According to rev-vdW-DF2, an isolated sheet of orthorhombic AlFeO$_2$Cl$_2$ (Pmm2) (2 ML) (remark: not the ground state) has an average nearest-neighbor distance of 2.039 Å, a thickness d from the bottommost to the topmost atom of 12.96 Å and an average layer-to-layer distance of 7.839 Å. At the PET-OMat-S (machine-learned potential) level, monoclinic ordered CaBr$_{1.5}$Cl$_{0.5}$ (Pm) shows a max. Γ phonon freq. (computed cell) of 210.2 1/cm. According to r²SCAN+rVV10, tetragonal CoTiZrSi$_2$ (I$\bar{4}$m2) has a near-Fermi-level density of states (DOS, window half-width ≈ 0.4 eV) of 0.589 states/eV per atom, a degree of spin polarisation around E$_F$ of 37.22 % and a highest spin magnetic moment among all atomic sites of 1.189 μ_B. According to r²SCAN, monoclinic InAl$_2$ScY$_2$N$_6$ (C2/m) has a formation energy per atom of -1.33 eV/atom. At the GGA-PBE level, the (10-10) surface of hcp Ni (P63/mmc) (8.6 Å film) shows a surface energy σ of 1.93 J/m^2. Experiment gives Ni (Fm-3m) a mean surface energy of 2.385 J/m² (high temperature, printed temperature unit doubtful). According to GGA-PBE, a neutral native O interstitial in monoclinic VTiO$_4$ (Pc) (simulation box of 36 atoms) has a near-Fermi-level density of states (DOS, window half-width ≈ 0.4 eV) of 0.313 states/eV per atom, a degree of spin polarisation around E$_F$ of 87.42 %, a net μ$_{spin}$ per cell of 6 μ_B and a highest spin magnetic moment among all atomic sites of 0.853 μ_B. According to GGA-PBEsol, the (11-20) surface of anti-CdCl2-type Cs2O (R-3m) (4.1 Å film) has an E$_{vac}$ − E$_{VBM}$ of 2.15 eV. At the GGA-PBE level, the (11-20) surface of hexagonal CsMgCl3 (P63/mmc) (7.5 Å film) shows a surface energy σ of 0.13 J/m^2.